At the DFT (r2SCAN) level, a neutral aluminum self-interstitial in In3Al3PAs5 in P1, triclinic (36-site supercell, all Δμ = 0 relative to the elemental phases) (remark: doubtful) shows an E_f of 3.50 eV.